Calculated properties

scalar-relativistic r²SCAN run on single gas-phase pair of neutral He and Sb atoms, most stable electronic state found within the spin-unrestricted approach finished: ⟨S²⟩ value at R = 0.8 Å = 0.76, ⟨S²⟩ value at R = 0.9 Å = 0.76, ⟨S²⟩ value at R = 1 Å = 0.76, ⟨S²⟩ value at R = 1.1 Å = 0.76, ⟨S²⟩ value at R = 1.2 Å = 0.76, ⟨S²⟩ value at R = 1.3 Å = 0.76
scalar-relativistic r²SCAN run on single gas-phase pair of neutral H and Si atoms, most stable electronic state found within the spin-unrestricted approach finished: ⟨S²⟩ value at R = 1.2 Å = 0.76
scalar-relativistic r²SCAN run on single gas-phase pair of neutral Nb and Ir atoms, most stable electronic state found within the spin-unrestricted approach finished: ⟨S²⟩ value at R = 0.35 Å = 1.00, ⟨S²⟩ value at R = 0.4 Å = 0.26, ⟨S²⟩ value at R = 0.45 Å = 6.01, ⟨S²⟩ value at R = 0.5 Å = 6.01, ⟨S²⟩ value at R = 0.6 Å = 6.01, ⟨S²⟩ value at R = 0.7 Å = 6.00
scalar-relativistic r²SCAN run on single gas-phase pair of neutral Zr and Re atoms, most stable electronic state found within the spin-unrestricted approach finished: ⟨S²⟩ value at R = 0.35 Å = 0.78, ⟨S²⟩ value at R = 0.4 Å = 3.76, ⟨S²⟩ value at R = 0.45 Å = 0.76, ⟨S²⟩ value at R = 0.5 Å = 0.75, ⟨S²⟩ value at R = 0.6 Å = 0.75, ⟨S²⟩ value at R = 0.7 Å = 0.75
scalar-relativistic r²SCAN run on single gas-phase pair of neutral V and Nb atoms, most stable electronic state found within the spin-unrestricted approach finished: ⟨S²⟩ value at R = 0.6 Å = 0.00, ⟨S²⟩ value at R = 0.7 Å = 0.00, ⟨S²⟩ value at R = 0.8 Å = 0.01, ⟨S²⟩ value at R = 0.9 Å = 0.00, ⟨S²⟩ value at R = 1 Å = 0.00, ⟨S²⟩ value at R = 1.1 Å = 0.00
scalar-relativistic r²SCAN run on single gas-phase pair of neutral Y and Pd atoms, most stable electronic state found within the spin-unrestricted approach finished: ⟨S²⟩ value at R = 2.2 Å = 0.77
scalar-relativistic r²SCAN run on an isolated pair of neutral S and Hg atoms, lowest electronic state found, spin-unrestricted finished: ⟨S²⟩ value at R = 2.2 Å = 0.00, ⟨S²⟩ value at R = 2.4 Å = 2.02
scalar-relativistic r²SCAN run on single gas-phase pair of neutral Zn and In atoms, most stable electronic state found within the spin-unrestricted approach finished: ⟨S²⟩ value at R = 0.7 Å = 0.76, ⟨S²⟩ value at R = 0.8 Å = 0.76, ⟨S²⟩ value at R = 0.9 Å = 0.76, ⟨S²⟩ value at R = 1 Å = 3.75, ⟨S²⟩ value at R = 1.1 Å = 3.76, ⟨S²⟩ value at R = 1.2 Å = 3.76
scalar-relativistic r²SCAN run on single gas-phase pair of neutral S and Hf atoms, most stable electronic state found within the spin-unrestricted approach finished: ⟨S²⟩ value at R = 2 Å = 0.55
scalar-relativistic r²SCAN run on single gas-phase pair of neutral Cd and Lu atoms, most stable electronic state found within the spin-unrestricted approach finished: ⟨S²⟩ value at R = 0.9 Å = 3.77, ⟨S²⟩ value at R = 1 Å = 3.77, ⟨S²⟩ value at R = 1.1 Å = 3.77, ⟨S²⟩ value at R = 1.2 Å = 3.77, ⟨S²⟩ value at R = 1.3 Å = 3.75, ⟨S²⟩ value at R = 1.4 Å = 3.75
scalar-relativistic r²SCAN run on single gas-phase pair of neutral O and Re atoms, most stable electronic state found within the spin-unrestricted approach finished: ⟨S²⟩ value at R = 0.5 Å = 0.76, ⟨S²⟩ value at R = 0.6 Å = 0.75, ⟨S²⟩ value at R = 0.7 Å = 0.75, ⟨S²⟩ value at R = 0.8 Å = 0.75, ⟨S²⟩ value at R = 0.9 Å = 0.75, ⟨S²⟩ value at R = 1 Å = 0.76
scalar-relativistic r²SCAN run on single gas-phase pair of neutral He and Hg atoms, most stable electronic state found within the spin-unrestricted approach finished: ⟨S²⟩ value at R = 0.8 Å = 0.00, ⟨S²⟩ value at R = 0.9 Å = 0.00, ⟨S²⟩ value at R = 1 Å = 0.00, ⟨S²⟩ value at R = 1.1 Å = 0.00, ⟨S²⟩ value at R = 1.2 Å = 0.00, ⟨S²⟩ value at R = 1.3 Å = 0.00
scalar-relativistic r²SCAN run on single gas-phase pair of neutral Ni and Cd atoms, most stable electronic state found within the spin-unrestricted approach finished: ⟨S²⟩ value at R = 1.3 Å = 0.00, ⟨S²⟩ value at R = 1.4 Å = 0.14, ⟨S²⟩ value at R = 1.5 Å = 0.18, ⟨S²⟩ value at R = 1.6 Å = 0.20, ⟨S²⟩ value at R = 1.8 Å = 0.42, ⟨S²⟩ value at R = 2 Å = 2.03
scalar-relativistic r²SCAN run on an isolated pair of neutral Fe and Xe atoms, lowest electronic state found, spin-unrestricted finished: ⟨S²⟩ value at R = 1.3 Å = 2.01, ⟨S²⟩ value at R = 1.4 Å = 2.01, ⟨S²⟩ value at R = 1.5 Å = 2.01, ⟨S²⟩ value at R = 1.6 Å = 2.01, ⟨S²⟩ value at R = 1.8 Å = 2.03, ⟨S²⟩ value at R = 2 Å = 6.02
scalar-relativistic r²SCAN run on an isolated pair of neutral Cl and As atoms, lowest electronic state found, spin-unrestricted finished: ⟨S²⟩ value at R = 1.8 Å = 2.01, ⟨S²⟩ value at R = 2 Å = 2.01
scalar-relativistic r²SCAN run on an isolated pair of neutral N and Ba atoms, lowest electronic state found, spin-unrestricted finished: ⟨S²⟩ value at R = 0.2 Å = 3.75, ⟨S²⟩ value at R = 0.25 Å = 3.75, ⟨S²⟩ value at R = 0.3 Å = 0.75, ⟨S²⟩ value at R = 0.35 Å = 0.75, ⟨S²⟩ value at R = 0.4 Å = 0.76, ⟨S²⟩ value at R = 0.45 Å = 0.76